Calculations on a neutral F vacancy (site 3 of 4) in LuSc2F9 (Cmmm) (24-atom cell) with HSE06 yield a computed widest gap near the Fermi level of 6.728 eV, a computed gap between filled and empty levels of 1.428 eV, a net spin moment of the cell of 1 μB and a largest spin moment on one atom of 0.196 μB.

Calculations on the bcc wolfram(1 1 1) surface (12.9 Å film) with LDA (VWN) yield a density of states within about 0.2 eV of the Fermi level of 0.646 states/eV per atom.

Calculations on ordered Sr0.75Ca0.25Mg2 (P3m1, trigonal) with PET-MAD-S 1.6 (machine-learned potential) yield a formation energy of -0.13 eV per atom.

Calculations on the neutral hydrogen interstitial (H_i) in 1T-niobium(IV) sulfide (under +1% of biaxial strain in the (0001) plane, 27-atom cell) with r²SCAN yield a density of states within about 0.4 eV of the Fermi level of 0.349 states/eV per atom.